Simulation summary

HfCp(NMe2)3 adsorbed on bare monoclinic HfO2(-111), associative (non-dissociative) adsorption at 0.76 nm⁻² by RPBE-D3//r²SCAN+rVV10 (remark: not checked against measurements) -> E_slab+ads − E_slab − E_ads,free -2.21 eV
C2F4 adsorbed on bare Cu(111), coverage 1.14 per nm², intact by vdW-DF2 (remark: the same calculation in r2SCAN+rVV10 missed its lab check) -> E_slab+ads − E_slab − E_ads,free -0.01 eV
HfBr4 adsorbed on diamond(100)-(2×1), with one H on each dimer atom, coverage 0.99 per nm², intact by RPBE-D3//r²SCAN+rVV10 (remark: not checked against measurements) -> E_slab+ads − E_slab − E_ads,free -0.45 eV
fluorine adatom on CO-precovered iridium (111) (3.9 × 10¹⁴ CO per cm²), 1.03 nm² surface supercell by rev-vdW-DF2 (remark: this method missed its lab check on clean surfaces) -> chemisorption or physisorption energy (negative if bound) -3.65 eV, change in E_ads with respect to the pristine surface (positive = less strongly bound) -0.01 eV
Hf(NEt2)4 adsorbed on α-cristobalite SiO2(101) with 4.9 single silanols per nm², coverage 0.61 per nm², intact by r²SCAN+rVV10 (remark: this method missed its lab check; at best metastable, as a reacted form is lower in r2SCAN+rVV10) -> E_slab+ads − E_slab − E_ads,free -1.19 eV
Co(0001) with adsorbed TiI₄ and no other surface species or termination layer, associative (non-dissociative) adsorption at 1.19 nm⁻² by vdW-DF2 (remark: the same calculation in r2SCAN+rVV10 missed its lab check; partly dissociated, with a bond stretched by over 18%) -> E_slab+ads − E_slab − E_ads,free -2.18 eV
HfCp(NMe2)3 adsorbed on Si(110), with one H on each top Si atom, associative (non-dissociative) adsorption at 0.80 nm⁻² by rev-vdW-DF2//r²SCAN+rVV10 (remark: not checked against measurements) -> E_slab+ads − E_slab − E_ads,free -0.59 eV
(benzene)(1,3-cyclohexadiene)ruthenium adsorbed on hydroxylated anatase TiO2(001), with 4.7 terminal OH per nm², coverage 0.78 per nm², intact by RPBE-D3//r²SCAN+rVV10 (remark: not checked against measurements; the real surface's reconstruction is left out) -> E_slab+ads − E_slab − E_ads,free -0.91 eV
F adatom on a bare rutile-SnO₂(110) slab, 0.78/nm² coverage by RPBE-D3//r²SCAN+rVV10 (remark: not checked against measurements; the gap nearly closes, so it's sensitive to the cell and method; depends on the slab's thickness) -> E_slab+ads − E_slab − E_ads,free -2.46 eV, adsorption energy E_ads, with ½ E(F₂) as the adsorbate reference -1.48 eV
ZrCp(NMe2)3 adsorbed on bare CoSi2(111), ending in a Si-Co-Si trilayer, associative (non-dissociative) adsorption at 0.91 nm⁻² by vdW-DF2 (remark: not checked against measurements) -> E_slab+ads − E_slab − E_ads,free -0.42 eV
CH3C(O)NCH2 adsorbed on Rh(111) by RPBE//rev-vdW-DF2 (remark: the same calculation in rev-vdW-DF2 missed its lab check) -> chemisorption or physisorption energy (negative if bound) -1.09 eV, reaction energy of formation from gaseous CH₄, NH₃, H₂O and H₂ 4.26 eV
atomic H adsorbed on AlN(10-10), with one OH on each top Al and one H on each top N, 1.08/nm² coverage by r²SCAN+rVV10 (remark: not checked against measurements; the surface is metastable, as it has a lower form) -> E_slab+ads − E_slab − E_ads,free -0.12 eV, adsorption energy E_ads, with ½ E(H₂) as the adsorbate reference 2.21 eV
BCl3 adsorbed on W(110), with half a layer of O in threefold hollows (2×1), coverage 0.88 per nm², intact by r²SCAN+rVV10 (remark: not checked against measurements; at best metastable, as a reacted form is lower in r2SCAN+rVV10) -> E_slab+ads − E_slab − E_ads,free -1.00 eV
AsH₃ on hydroxylated wz-ZnO(10-10) (3.0 terminal OH, 3.0 bridging OH, 3.0 H₂O per nm²), associative (non-dissociative) adsorption at 0.75 nm⁻² by r²SCAN+rVV10 (remark: not checked against measurements) -> E_slab+ads − E_slab − E_ads,free -0.34 eV
GaMe3 adsorbed on bare hexagonal La2O3(0001), associative (non-dissociative) adsorption at 0.83 nm⁻² by HSE06-D3//r²SCAN+rVV10 (remark: not checked against measurements) -> E_slab+ads − E_slab − E_ads,free -2.07 eV
NH₃ on acac-precovered Ru(0001) (1.9 acac/nm²), 1.59 nm² cell, acac: acetylacetonate by optB88-vdW//rev-vdW-DF2 (remark: the same calculation in rev-vdW-DF2 missed its lab check on clean surfaces) -> chemisorption or physisorption energy (negative if bound) -1.60 eV
SiMe3(NHSiMe3) adsorbed on a free monolayer of MoS2, associative (non-dissociative) adsorption at 0.72 nm⁻² by RPBE-D3//r²SCAN+rVV10 (remark: not checked against measurements) -> E_slab+ads − E_slab − E_ads,free -0.66 eV
GaMe3 adsorbed on fluorinated bixbyite In2O3(111), with 3.4 bridging F per nm², associative (non-dissociative) adsorption at 0.56 nm⁻² by RPBE-D3//r²SCAN+rVV10 (remark: not checked against measurements; at best metastable, as a reacted form is lower in r2SCAN+rVV10) -> E_slab+ads − E_slab − E_ads,free -0.78 eV
BuNH2 adsorbed on 4H-SiC(0001), with one OH on each top Si atom, associative (non-dissociative) adsorption at 1.02 nm⁻² by ωB97M-V//r²SCAN+rVV10 (remark: not checked against measurements; an idealized termination) -> E_slab+ads − E_slab − E_ads,free -0.70 eV
C₂H₂ on NH-terminated TiN(111), with 1 ML NH in the next-layer N sites, associative (non-dissociative) adsorption at 1.08 nm⁻² by r²SCAN+rVV10 (remark: not checked against measurements; an idealized termination) -> E_slab+ads − E_slab − E_ads,free -0.56 eV
GaEt3 adsorbed on bare monoclinic ZrO2(-111), coverage 0.75 per nm², intact by RPBE-D3//r²SCAN+rVV10 (remark: not checked against measurements) -> E_slab+ads − E_slab − E_ads,free -1.44 eV
H₂S on fluorinated β-Ga₂O₃(010) (2.9 terminal F and 8.7 bridging F per nm²), associative (non-dissociative) adsorption at 0.73 nm⁻² by RPA+rSE@PBEsol//r²SCAN+rVV10 (remark: not checked against measurements; the surface is metastable, as it has a lower form) -> E_slab+ads − E_slab − E_ads,free -1.11 eV
HCOOH/Cl/Si₀.₅Ge₀.₅(100)-(2×1) with 1 ML Cl, i.e. one Cl per surface dimer atom, associative (non-dissociative) adsorption at 0.82 nm⁻² by HSE06-D3//r²SCAN+rVV10 (remark: not checked against measurements; one random arrangement of the alloy) -> E_slab+ads − E_slab − E_ads,free -0.39 eV
Hf(OiPr)4 adsorbed on amorphous Si3N4 with 4.3 NH2 and 4.3 NH per nm², coverage 0.43 per nm², intact by rev-vdW-DF2//r²SCAN+rVV10 (remark: not checked against measurements; partly dissociated, with a bond stretched by over 18%; one small patch, and a learned potential made the glass; counts from the monomer, though the vapour can be largely dimers; the surface is metastable, as it has a lower form; a bond of the surface opens) -> E_slab+ads − E_slab − E_ads,free -1.69 eV
HCl adsorbed on Al-terminated RuAl(100) precovered with 20.5 O per nm², 1.07 nm² surface supercell by optB88-vdW//rev-vdW-DF2 (remark: the same calculation in rev-vdW-DF2 missed its lab check on clean surfaces; the surface itself rearranges; the layer has a lower arrangement that the search missed; may include a further rebuilding of the surface) -> chemisorption or physisorption energy (negative if bound) -0.42 eV, change in E_ads with respect to the pristine surface (positive = less strongly bound) -0.11 eV
EtOH adsorbed on fluorinated bixbyite Y2O3(111), with 3.1 bridging F per nm², coverage 0.52 per nm², intact by RPBE-D3//r²SCAN+rVV10 (remark: not checked against measurements) -> E_slab+ads − E_slab − E_ads,free -1.14 eV
AlMe2(OiPr) adsorbed on hydroxylated α-Al2O3(0001), with 15.3 bridging OH per nm², associative (non-dissociative) adsorption at 0.73 nm⁻² by RPBE-D3//r²SCAN+rVV10 (remark: not checked against measurements; counts from the monomer, though the vapour can be largely dimers) -> E_slab+ads − E_slab − E_ads,free -1.98 eV
RuCp2 adsorbed on bare Ti(0001), associative (non-dissociative) adsorption at 0.84 nm⁻² by rev-vdW-DF2 (remark: the same calculation in r2SCAN+rVV10 missed its lab check; the program warned about an electronic state; partly dissociated, with a bond stretched by over 18%; at best metastable, as a reacted form is lower in r2SCAN+rVV10) -> E_slab+ads − E_slab − E_ads,free -4.38 eV
atomic Cl adsorbate/Ni(111) system by rev-vdW-DF2 (remark: this method missed its lab check) -> chemisorption or physisorption energy (negative if bound) -3.66 eV, formation energy referenced to gas-phase HCl and H₂ -1.38 eV
F(ads) on Si-precovered, Si-terminated C54-TiSi₂(111) (17.6 Si adatoms per nm²), 1.36 nm² surface supercell by rev-vdW-DF2 (remark: this method missed its lab check on clean surfaces; the surface itself rearranges; the layer rearranges into a lower form than its reference; the layer has a lower arrangement that the search missed; the search may have missed a lower arrangement of the layer) -> chemisorption or physisorption energy (negative if bound) -5.63 eV, change in E_ads with respect to the pristine surface (positive = less strongly bound) -0.61 eV
MoOI₂ adsorbate on Mo(321) by rev-vdW-DF2 (remark: this method missed its lab check; a bond is so stretched that an adsorbate may be little more than its pieces; some starts fell apart, so it may be short-lived) -> chemisorption or physisorption energy (negative if bound) -7.45 eV, E_f (vs. Mo(s), HI(g), H₂O(g), H₂(g)) -6.50 eV